First-principles data

Calculations on a (0001) film of Co (about 8 Å thick, with Pd for the outermost Co) with PBEsol yield an average DOS within approximately ±0.2 eV of the Fermi level of 0.992 states/eV per atom, a spin polarization near the Fermi level of -58.01 % and a maximum atom-resolved spin moment of 1.704 Bohr magnetons.
Calculations on a (001)-oriented surface of TiGeSi (C2/c) (4.3 Å slab) with PBE yield an average DOS within approximately ±0.2 eV of the Fermi level of 0.779 states/eV per atom.
With PBEsol, we obtain for a (11$\bar{2}$0)-oriented surface of ordered Ga$_{0.25}$Al$_{0.75}$As (P$\bar{3}$m1) (3.7 Å slab) an average DOS within approximately ±0.2 eV of the Fermi level of 0.316 states/eV per atom.
Calculations on Zr$_{2}$N (P4$_{2}$/mnm) with PBEsol yield an average DOS within approximately ±0.2 eV of the Fermi level of 0.515 states/eV per atom.
With PBE, we obtain for a (110)-oriented surface of NiSi$_{2}$ (Fm$\bar{3}$m) (5.8 Å slab) (remark: doubtful) an average DOS within approximately ±0.2 eV of the Fermi level of 0.494 states/eV per atom.
With PBE, we obtain for the (010) surface of WP2 (Cmc21) (11.1 Å film) an average DOS within approximately ±0.2 eV of the Fermi level of 0.370 states/eV per atom.
With r2SCAN, we obtain for the (001) surface of MoCrSi2 (P21) (9.4 Å film) an average DOS within approximately ±0.2 eV of the Fermi level of 0.663 states/eV per atom.
Calculations on hexagonal TaSi$_{2}$ with PBEsol yield an average DOS within approximately ±0.2 eV of the Fermi level of 0.367 states/eV per atom.
Calculations on a (001)-oriented surface of rocksalt HfN (4.5 Å slab) with WC+SOC yield an average DOS within approximately ±0.2 eV of the Fermi level of 0.479 states/eV per atom.
With optB88-vdW, we obtain for a freestanding sheet of PdPtAsI (R3m) (1 ML) an average DOS within approximately ±0.2 eV of the Fermi level of 0.444 states/eV per atom.
With r2SCAN, we obtain for rocksalt NbC an average DOS within approximately ±0.2 eV of the Fermi level of 0.354 states/eV per atom and an average electron speed at the Fermi level of 8.442 10⁵ m/s.
With PBEsol, we obtain for a (001)-oriented surface of Li$_{2}$AgSn$_{2}$ (I4$_{1}$/amd) (14.9 Å slab) an average DOS within approximately ±0.2 eV of the Fermi level of 0.440 states/eV per atom.
With LDA, we obtain for ordered AlSb$_{0.5}$As$_{0.5}$ (P4mm) (remark: doubtful) an average DOS within approximately ±0.2 eV of the Fermi level of 0.114 states/eV per atom.
Calculations on a (100)-oriented surface of PtPdGe$_{2}$ (Pmn2$_{1}$) (7.3 Å slab) with AM05 yield an average DOS within approximately ±0.2 eV of the Fermi level of 0.427 states/eV per atom.
With r2SCAN, we obtain for FeB-type TiSi (Pnma) an average DOS within approximately ±0.2 eV of the Fermi level of 0.278 states/eV per atom.
Calculations on Hf$_{2}$TiCN$_{2}$ (P$\bar{3}$m1) with PBE yield an average DOS within approximately ±0.2 eV of the Fermi level of 0.345 states/eV per atom, a Voigt–Reuss–Hill shear modulus of 174.6 GPa, a Hill-averaged Young's modulus of 426.0 GPa, an elastic tensor component C$_{11}$ of 483.1 GPa, an elastic tensor component C$_{12}$ of 133.8 GPa and an elastic tensor component C$_{13}$ of 144.8 GPa.
With optB88-vdW, we obtain for a (0001) slab of Fe$_{3}$Sn (around 8 Å in thickness) an average DOS within approximately ±0.2 eV of the Fermi level of 0.727 states/eV per atom, a spin polarization near the Fermi level of -27.65 % and a maximum atom-resolved spin moment of 2.443 Bohr magnetons.
Calculations on a (11$\bar{2}$0)-oriented surface of PdPtTe$_{2}$ (P$\bar{3}$m1) (10.5 Å slab) with PBEsol yield an average DOS within approximately ±0.2 eV of the Fermi level of 0.591 states/eV per atom.
Calculations on the (110) surface of B2 HfRu (Pm-3m) (13.6 Å film) with PBEsol+SOC yield an average DOS within approximately ±0.2 eV of the Fermi level of 0.538 states/eV per atom.
Calculations on a (10$\bar{1}$0)-oriented surface of L11 NiCu (4.3 Å slab) with LDA yield an average DOS within approximately ±0.2 eV of the Fermi level of 1.348 states/eV per atom.
Calculations on a (001) slab of Ru (around 10 Å in thickness) with PBE yield an average DOS within approximately ±0.2 eV of the Fermi level of 1.543 states/eV per atom.
With LDA, we obtain for a (100)-oriented surface of Cu$_{3}$Sn (Pmmn) (4.3 Å slab) an average DOS within approximately ±0.2 eV of the Fermi level of 0.449 states/eV per atom.
Calculations on the (100) surface of ε-Ag3Sn (Pmmn) (7.1 Å film) with r2SCAN (remark: doubtful: the k-mesh, or the interpolation on it, may be too coarse) yield an average DOS within approximately ±0.2 eV of the Fermi level of 0.284 states/eV per atom.
With PBE, we obtain for a (11$\bar{2}$0)-oriented surface of HfNbCN (P$\bar{6}$m2) (7.4 Å slab) an average DOS within approximately ±0.2 eV of the Fermi level of 0.300 states/eV per atom.
Calculations on a (100)-oriented surface of Sb$_{2}$Te$_{3}$ (Immm) (6.5 Å slab) with PBE (remark: doubtful) yield an average DOS within approximately ±0.2 eV of the Fermi level of 0.425 states/eV per atom.
With PBEsol, we obtain for a (001)-oriented surface of face-centered cubic Ti (8.1 Å slab) an average DOS within approximately ±0.2 eV of the Fermi level of 1.800 states/eV per atom.
Calculations on the (001) surface of Ta2NbGe6 (C222) (13.6 Å film) with PBEsol yield an average DOS within approximately ±0.2 eV of the Fermi level of 0.650 states/eV per atom.
Calculations on a freestanding sheet of ZrMoS$_{4}$ (Pmmn) (1 ML) with PBE+D3(BJ) yield an average DOS within approximately ±0.2 eV of the Fermi level of 0.577 states/eV per atom.
Calculations on a (110)-oriented surface of Heusler MnRh$_{2}$Ge (Fm$\bar{3}$m) (8.5 Å slab) with r2SCAN yield an average DOS within approximately ±0.2 eV of the Fermi level of 0.464 states/eV per atom, a spin polarization near the Fermi level of 12.97 % and a maximum atom-resolved spin moment of 4.141 Bohr magnetons.
Calculations on the (001) surface of Hf2TiC3 (Immm) (19.1 Å film) with PW91 yield an average DOS within approximately ±0.2 eV of the Fermi level of 0.247 states/eV per atom.
With WC, we obtain for Ti2CN (R-3m) an average DOS within approximately ±0.2 eV of the Fermi level of 0.321 states/eV per atom and an average electron speed at the Fermi level of 6.180 10⁵ m/s.
With PBEsol, we obtain for a (100)-oriented surface of LiFeP (P4/nmm) (5.5 Å slab) (remark: doubtful) an average DOS within approximately ±0.2 eV of the Fermi level of 0.941 states/eV per atom.